First-principles data

Q: What does ωB97X-D3(BJ) give for the exit-channel complex of the gas-phase Al(CH3)2Cl + Si2H6 → AlH(CH3)2 + SiH3SiH2Cl ligand exchange (singlet)?
A: The entropy difference ΔS vs. free reactants (298 K, 1 bar) is -156.5 J/(mol K) and the sum of Hirshfeld charges on the atoms of the first reactant is 0.00 e.

Task: estimate the ωB97X-D3(BJ) result for the reactant complex of the gas-phase oxidative addition Ir(acac)(cod) + HCl → IrH(acac)(cod)Cl (singlet; acac: acetylacetonate, cod: 1,5-cyclooctadiene).
Answer: entropy difference ΔS vs. free reactants (298 K, 1 bar) -130.2 J/(mol K) and sum of Hirshfeld charges on the atoms of the first reactant 0.10 e

Q: What does ωB97X-D3(BJ) give for the complex of Ir(SiH3)Cl2 with SiH3Cl resulting from gas-phase silyl group transfer between IrCl3 and Si2H6 (triplet)?
A: The entropy difference ΔS vs. free reactants (298 K, 1 bar) is -149.1 J/(mol K), the r_Ir–Si (extra reactant–reactant bond) is 2.63 angstrom, the Mayer bond order (MBO) of the additional Ir–Si bond linking the reactants is 0.27, the r_Ir–H (extra reactant–reactant bond) is 1.83 angstrom, the Mayer bond order (MBO) of the additional Ir–H bond linking the reactants is 0.25 and the sum of Hirshfeld charges on the atoms of the first reactant is -0.24 e.

Task: estimate the ωB97X-D3(BJ) result for the reactant complex of the gas-phase reaction Si(CH3)3(OCH3) + SiH3OH → Si(CH3)3(OSiH3) + CH3OH (singlet; second reactant: a molecular model of a lone silanol, in its smallest model; surface modeled: silica).
Answer: entropy difference ΔS vs. free reactants (298 K, 1 bar) -146.0 J/(mol K) and sum of Hirshfeld charges on the atoms of the first reactant 0.11 e

Task: estimate the ωB97X-D3(BJ) result for the reactant complex of the gas-phase reaction Ru(C2H5)Cp(CO) + HOSiH2OSiH2OH → RuH(OSiH2OSiH2OH)(C2H5)Cp(CO) (singlet; second reactant: a molecular model of a pair of neighbouring silanols; surface modeled: silica).
Answer: entropy difference ΔS vs. free reactants (298 K, 1 bar) -188.1 J/(mol K) and sum of Hirshfeld charges on the atoms of the first reactant 0.13 e

Q: What does ωB97X-D3(BJ) give for an intermediate in the gas-phase ligand-exchange reaction RhCl3 + AlI3 → RhCl2I + AlClI2 (singlet, with both the old and the new bonds) (remark: a ground state's spin is unsure)?
A: The entropy difference ΔS vs. free reactants (298 K, 1 bar) is -186.8 J/(mol K).

Task: estimate the ωB97X-D3(BJ) result for the reactant complex of the gas-phase protolysis In(CH3)3 + CH3OH → In(CH3O)(CH3)2 + CH4 (singlet).
Answer: entropy difference ΔS vs. free reactants (298 K, 1 bar) -145.7 J/(mol K) and sum of Hirshfeld charges on the atoms of the first reactant -0.19 e

Task: estimate the ωB97X-D3(BJ) result for the reactant complex of the gas-phase abstraction Rh(acac)(cod) + H → Rh(cyclo[CH2CH2CHCHCH2CHCHCH])(acac) + H2 (doublet; acac: acetylacetonate, cod: 1,5-cyclooctadiene).
Answer: entropy difference ΔS vs. free reactants (298 K, 1 bar) -84.5 J/(mol K), r_Rh–H (extra reactant–reactant bond) 1.54 angstrom, Mayer bond order (MBO) of the additional Rh–H bond linking the reactants 0.87, sum of Hirshfeld charges on the atoms of the first reactant 0.07 e and fragment spin population of reactant 1 0.99